DFT results

r²SCAN+rVV10 gives the reaction Hf* + F* + Ga(NMe2)3(g) → Hf(NMe2)* + GaF(NMe2)2(g) at a top Hf atom (originally bonded to 5 F and 1 O) on amorphous HfO2 with 6.7 F per nm² (1.19 nm² cell) (remark: not checked against measurements; one patch of a glass that a learned potential made; the surface is metastable, as it has a lower form) an energy change on ligand uptake of 0.04 eV.
rev-vdW-DF2//r²SCAN+rVV10 gives the reaction ZrCl* + F* + SiCl4(g) → ZrCl2* + SiFCl3(g) at the added Zr atom (originally bonded to 6 F) on β-ZrF4(100) slab with one ZrF4 unit added (cell area 1.54 nm²) (remark: not checked against measurements) an energy change on ligand uptake of -0.18 eV.
RPBE//r²SCAN+rVV10 predicts that the reaction Si* + F* + Si(CH3)3(OCH3)(g) → Si(OCH3)* + SiF(CH3)3(g) at a top Si atom (originally bonded to 3 O and 1 F) on a-SiO2 surface, F surface density 4.1 nm⁻² (cell area 1.45 nm²) (remark: not checked against measurements; one patch of a glass that a learned potential made) has an energy change on ligand uptake of -0.21 eV.
rev-vdW-DF2//r²SCAN+rVV10 gives the reaction Sc(CH3)* + F* + CH4(g) → Sc(CH3)2* + HF(g) at a top Sc atom (originally bonded to 5 F) on fivefold site of ScF3(100) (cell area 1.62 nm²) (remark: not checked against measurements; a state may be metastable) an energy change on ligand uptake of 3.24 eV.
ωB97M-V//r²SCAN+rVV10 gives the reaction Al(CH3)* + F* + Al(CH3)3(g) → Al(CH3)2* + AlF(CH3)2(g) at the added Al atom (originally bonded to 5 F) on α-AlF3(01-12) with one added AlF3 unit (1.92 nm² cell) (remark: not checked against measurements) an energy change on ligand uptake of 0.26 eV.
r²SCAN+rVV10 predicts that the reaction Ga* + F* + SiBr4(g) → GaBr* + SiFBr3(g) at a top Ga atom (originally bonded to 3 F and 2 O) on fluorinated β-Ga2O3(010) with 11.6 F/nm² (cell area 1.37 nm²) (remark: not checked against measurements; the surface is metastable, as it has a lower form) has an energy change on ligand uptake of -1.14 eV.
rev-vdW-DF2//r²SCAN+rVV10 gives the reaction Zn(N2H4)* + N2H4(g) → Zn(N2H4)2* at a top Zn atom (originally bonded to 4 F and 1 O) on fluorinated hexagonal wurtzite (P6_3mc) ZnO(10-10) with 11.9 F/nm² (cell area 1.34 nm²) (remark: not checked against measurements; a state may be metastable; the surface is metastable, as it has a lower form) an energy change on ligand uptake of -1.38 eV.
rev-vdW-DF2//r²SCAN+rVV10 predicts that the reaction In(OCH3)2* + F* + CH3OH(g) → In(OCH3)3* + HF(g) at a top In atom (originally bonded to 6 F) on InF3 (01-12) surface (cell area 1.17 nm²) (remark: not checked against measurements) has an energy change on ligand uptake of 0.29 eV.